magnesium metasilicate (space group #12)
functional: DFT (PBE)
lowest optical phonon frequency at Γ (imaginary shown as negative): 141.8 1/cm

Mo1 S2 Te2 W1 (space group #8), biaxial ε_∥ = +0.75%, (100) plane
functional: rev-vdW-DF2
electron effective mass: 0.55 m_e

platinum iron vanadium oxide Pt2FeVO6 (space group #15)
functional: PBE+U
maximum atom-resolved spin moment: 4.210 Bohr magnetons

cesium tantalum niobium oxide Cs2TaNbO6 (space group #123)
functional: WC
remark: doubtful
reciprocal of the direction-averaged inverse hole effective mass: 0.573 m_e

Sn2GeSe6 (space group C2/m), +2.4% biaxial strain in the (001) plane, other dimensions held
functional: mBJ
calculated E_gap: 0.61 eV

C2 Si1 V1 (space group #156), FM spin arrangement
functional: DFT (PBEsol)
remark: doubtful: it includes the strain energy of another functional's geometry
formation enthalpy: 0.10 eV atom⁻¹

indium gallium phosphide InGa2P3 (space group #146)
functional: PET-OMAD-S (machine-learned potential)
average volume per atom: 21.8 A^3/atom

LaNbSe4 (space group I41/a), -3% biaxial strain in the (001) plane
functional: DFT (PBE)
ε_⊥ (normal to the (001) plane): 3.981 %

zinc mercury selenide Zn3HgSe4 (space group #6), (010)-plane biaxial strain: -1.5%, cell clamped out of plane
functional: HSE06@PBE
calculated E_gap: 1.63 eV

GeSiO4 (space group C2221), +1% biaxial strain in the (010) plane, other dimensions held
functional: DFT-LDA
calculated E_gap: 4.24 eV

yttrium scandium nitride YScN2 (space group #123)
functional: DFT (PBE)
lowest optical phonon frequency at Γ (imaginary shown as negative): -150.8 1/cm

dolomite CaMgC2O6
functional: r2SCAN meta-GGA
electron effective mass: 1.84 m_e